DFT-HSE06 run on Y3OsZn2 [#123] finished: lowest Γ-point phonon frequency excluding acoustic modes (imaginary reported as negative) = 77.73 cm⁻¹
SevenNet-0 (machine-learned potential) run on ordered Ga0.8Al0.2P0.4Sb0.6 [#160] finished: lowest Γ-point phonon frequency excluding acoustic modes (imaginary reported as negative) = 26.57 cm⁻¹
MACE-MPA-0 (machine-learned potential) run on BaPd2Sn2 [#12] finished: lowest Γ-point phonon frequency excluding acoustic modes (imaginary reported as negative) = 57.90 cm⁻¹
SevenNet-l3i5 (machine-learned potential) run on In2Al3N4Sb [#160] (remark: doubtful: it relaxed to a cell whose proportions differ from the given one's by over 8%) finished: lowest Γ-point phonon frequency excluding acoustic modes (imaginary reported as negative) = 41.52 cm⁻¹
HISS run on Nb3CrC4 [#221], under biaxial strain of +2% in the (001) plane finished: lowest Γ-point phonon frequency excluding acoustic modes (imaginary reported as negative) = 192.2 cm⁻¹
DFT-PBEsol run on AgAlSnTe4 [I-4] finished: lowest Γ-point phonon frequency excluding acoustic modes (imaginary reported as negative) = 42.63 cm⁻¹
PBEsol+U run on anti-ReO3 copper(I) nitride, under biaxial strain of +1.6% in the (110) plane finished: lowest Γ-point phonon frequency excluding acoustic modes (imaginary reported as negative) = 84.85 cm⁻¹
PET-OMat-S (machine-learned potential) run on TaNb3AsN3 [#25] finished: lowest Γ-point phonon frequency excluding acoustic modes (imaginary reported as negative) = 94.69 cm⁻¹